Computed values

Task: estimate the r²SCAN+D3(BJ)+SOC result for a neutral Sn vacancy (site 1 of 4) in Sn4S5Te3 (P3m1) (36-atom cell, from the pure elements) (remark: doubtful: it includes the strain energy of another functional's geometry).
Answer: formation energy 5.04 eV

Task: estimate the DFT-r2SCAN result for a neutral Te vacancy (next to 1 Cu and 2 Pt) in PtCuTe4 (P2/m) (48-atom cell, from the pure elements).
Answer: formation energy 1.04 eV

Q: What does r²SCAN+D3(BJ) give for a neutral Te interstitial in Mo4S7Te (Cm) (24-atom cell, from the pure elements) (remark: doubtful: the cells may differ in a second way, such as a distortion that only some of them made, so their differences needn't come from the stated change)?
A: The formation energy is 2.91 eV.

Task: estimate the DFT (LDA) result for a neutral Te vacancy (site 2 of 2) in Hf3Se4Te2 (P3m1) (36-atom cell, from the pure elements) (remark: doubtful: it includes the strain energy of another functional's geometry).
Answer: formation energy 3.43 eV

Task: estimate the PET-OMAD-S (machine-learned potential) result for the neutral point defect V_Cu (site 2 of 4) in AgCu8In3 (P3m1) (36-atom cell, μi = μi(pure element)).
Answer: formation energy 0.56 eV

Q: What does r²SCAN+rVV10 give for the neutral point defect V_B in MgB2C2 (Pnnm) (60-atom cell, μi = μi(pure element))?
A: The formation energy is 4.87 eV.

Q: What does r²SCAN+rVV10 give for the neutral point defect V_Mn in Mg3MnN3 (Cmcm) (28-atom cell, μi = μi(pure element))?
A: The formation energy is 5.26 eV.

Task: estimate the DFT-r2SCAN result for the neutral point defect V_Zn in Sc4Rh2PdZn (R-3m) (32-atom cell, μi = μi(pure element)).
Answer: formation energy 0.76 eV

Task: estimate the DFT-r2SCAN result for the neutral point defect V_C (next to 4 Nb and 2 Ti) in Ti3Nb3C2N4 (Pm) (24-atom cell, μi = μi(pure element)) (remark: doubtful: it includes the strain energy of another functional's geometry).
Answer: formation energy 0.56 eV

Task: estimate the r²SCAN+D3(BJ)-ATM result for a neutral Ga vacancy in Mo6PtGa (Pm-3) (32-atom cell, from the pure elements).
Answer: formation energy 3.87 eV

Q: What does DFT-r2SCAN give for a neutral Hf-on-Ti antisite in HfTiCr4 (F-43m) (24-atom cell, from the pure elements)?
A: The formation energy is 0.09 eV.

Task: estimate the DFT-r2SCAN result for a neutral P vacancy in InGaAl2P4 (I-42m) (40-atom cell, from the pure elements).
Answer: formation energy 4.02 eV

Task: estimate the DFT-r2SCAN result for the neutral point defect Ir_Ti in CaTi2IrO8 (Cmmm) (24-atom cell, μi = μi(pure element)).
Answer: formation energy 6.87 eV

Task: estimate the DFT-r2SCAN result for the neutral point defect V_Nb in NbNiCuAl (F-43m) (32-atom cell, μi = μi(pure element)).
Answer: formation energy -0.99 eV

Task: estimate the r²SCAN+SOC result for a neutral Se vacancy (site 1 of 3) in Sc6PtSe5 (C2/m) (36-atom cell, from the pure elements) (remark: doubtful: it includes the strain energy of another functional's geometry).
Answer: formation energy 4.62 eV

Task: estimate the r²SCAN+SOC result for the neutral point defect V_La (next to 8 La and 4 Mg) in MgLa2Y (P4mm) (32-atom cell, μi = μi(pure element)) (remark: doubtful: it includes the strain energy of another functional's geometry).
Answer: formation energy 1.43 eV

Q: What does DFT-r2SCAN give for the neutral point defect O_i in RuRh3Al4 (Pmmm) (32-atom cell, μi = μi(pure element))?
A: The formation energy is 0.81 eV.

Task: estimate the DFT-r2SCAN result for a neutral H interstitial in CaPt4Ge2 (P42/mnm) (28-atom cell, from the pure elements).
Answer: formation energy 0.50 eV

Q: What does r²SCAN+SOC give for the neutral point defect V_Ge (site 1 of 2) in La8Ge5As (I-4) (28-atom cell, μi = μi(pure element)) (remark: doubtful: it includes the strain energy of another functional's geometry)?
A: The formation energy is 3.00 eV.

Task: estimate the DFT-HSE06 result for a neutral Nb-on-Ag antisite (site 2 of 3) in Ag6TaNbS8 (P-4m2) (32-atom cell, from the pure elements) (remark: doubtful: it includes the strain energy of another functional's geometry).
Answer: formation energy 0.18 eV

Q: What does DFT-r2SCAN give for the neutral point defect v_V in Ta2VRu5 (Pbam) (32-atom cell, μi = μi(pure element))?
A: The formation energy is 3.64 eV.

Q: What does DFT-PBEsol give for the neutral point defect Sb_Bi in BaZnBiSb (C2/m) (32-atom cell, μi = μi(pure element))?
A: The formation energy is -0.08 eV.

Task: estimate the mBEEF result for a neutral Al-on-P antisite (4-fold site) in La2Ni4AlP3 (P-4m2) (30-atom cell, from the pure elements) (remark: doubtful: it includes the strain energy of another functional's geometry).
Answer: formation energy 0.38 eV

Q: What does DFT-PBEsol give for the neutral point defect V_Sc in Sc2TiPt9 (P4/mmm) (24-atom cell, μi = μi(pure element))?
A: The formation energy is 5.42 eV.